{"compound": "alpha-quartz GeO2", "space_group": "P3121", "method": "HSE06@PBE", "calculated band gap [eV]": 5.0, "experiment": "band gap 6.6 eV (hexagonal, quartz type)"}